Computed values

- zhangpeishanite (barium chloride fluoride): HSE06+D3 calculated minimum direct energy gap 6.78 eV